First-principles data

When gaseous GeBr3I (name: tribromoiodogermane) is calculated with PBE0-D3(BJ)//ωB97X-D3(BJ), the vertical ionization energy is 9.79 eV.
We ran PBE0-D3(BJ) on the gas-phase reaction ZrEtCl3 → ZrEtCl2 + Cl (remark: not checked against measurements) and found that its bond dissociation enthalpy at 298 K is 486.8 kJ/mol and its reaction entropy at 298 K and 1 bar is 128 J/(mol K).
When a neutral Ga atom interacting with a neutral Ba atom in vacuum (lowest electronic state identified) is calculated with scalar-relativistic r²SCAN, the highest occupied orbital energy (0.3 Å apart) is -2.36 eV, the highest occupied orbital energy (0.35 Å apart) is -2.48 eV, the highest occupied orbital energy (0.4 Å apart) is -1.85 eV, the highest occupied orbital energy (0.45 Å apart) is -4.03 eV, the highest occupied orbital energy (0.5 Å apart) is -3.09 eV and the highest occupied orbital energy (0.6 Å apart) is -3.33 eV.
When the reaction Ti(HBr)(NH2)* → Ti(NH2)* + HBr* on N/Ti-terminated TiN(100) is calculated with r²SCAN+rVV10//rev-vdW-DF2 (remark: the same calculation in rev-vdW-DF2 missed its lab check; freeing the products takes more than this barrier; a reactant or product has no intact minimum), the activation barrier from the adsorbed reactant is 0.54 eV.
When SiH$_{3}$CH$_{3}$* dissociation to SiH$_{2}$CH$_{3}$* + H* at the (110) surface of tungsten is calculated with optB88-vdW//rev-vdW-DF2 (remark: not checked against measurements), the reaction energy (each species adsorbed separately) is -0.34 eV.
When SiGe (F-43m) at a substitutional P doping level of 8.7×10²⁰ cm⁻³ (Ge-site dopant fraction x = 3.7%) (long-range-ordered alloy, regularly spaced neutral dopants, constrained to the pristine r2SCAN cell, no SO coupling) is calculated with TASK on r²SCAN geometries (remark: the same calculation in HSE06 missed its lab check), the optical effective mass of the electrons is 0.371 m_e and the unscreened plasma energy is 1.80 eV.
When gaseous ScF (name: scandium monofluoride) is calculated with ωB97M-V//ωB97X-D3(BJ) (remark: spin-contaminated), the electronic energy of the triplet relative to the singlet is 0.17 eV.
We ran r²SCAN+rVV10 on the NiAl(110)-supported Mo_5 cluster (bare support) (remark: this method missed its lab check; reactions weren't searched for, so a lower one may exist) and found that its energy of a form that breaks surface bonds, relative to the lowest intact form is 0.13 eV.
We ran optB88-vdW//rev-vdW-DF2 on the reaction MoOF$_{4}$* + Si* → MoOF$_{3}$* + SiF* on the Mo(110) surface (remark: the same calculation in rev-vdW-DF2 missed its lab check; the saddle is mainly another motion than the bond's breaking) and found that its activation barrier from the separately adsorbed reactants is 0.45 eV.
We ran transition-state theory on ωB97M-V//r²SCAN+rVV10 on the reaction [C2H5S]* + HfCp(NMe2)3 → NMe2* + [C2H5S]Hf(C5H5)(NMe2)2 (HfCp(NMe2)3 = (cyclopentadienyl)tris(dimethylamido)hafnium) at a full inhibitor layer of ethanethiol (bound by EtSH + OH* → C2H5S* + H2O; 3.3 per nm²) on a-HfO$_{2}$ with an OH site density of 6.7 sites/nm² (at a gas pressure of 10 Pa, in a 1.19 nm² simulation cell) (remark: not checked against measurements; an unconfirmed saddle; one patch of a glass that a learned potential made; with estimated vibrations) and found that its log10 of the rate constant of the reaction from the adsorbed state in s⁻¹ (250 °C) is -1.6.
When a neutral H atom interacting with a neutral Sn atom in vacuum (lowest-energy state found, with respect to the isolated atoms) is calculated with scalar-relativistic CCSD(T) (remark: not checked against measurements), the interaction energy (1.2 Å apart) is 1.637 eV, the interaction energy (1.3 Å apart) is -0.227 eV and the interaction energy (1.4 Å apart) is -1.400 eV.
We ran scalar-relativistic r²SCAN on a neutral Ca atom interacting with a neutral Re atom in vacuum (lowest electronic state identified) and found that its highest occupied orbital energy (0.3 Å apart) is -4.60 eV, its highest occupied orbital energy (0.35 Å apart) is -4.67 eV, its highest occupied orbital energy (0.4 Å apart) is -4.29 eV, its highest occupied orbital energy (0.45 Å apart) is -4.00 eV, its highest occupied orbital energy (0.5 Å apart) is -3.90 eV and its highest occupied orbital energy (0.6 Å apart) is -3.92 eV.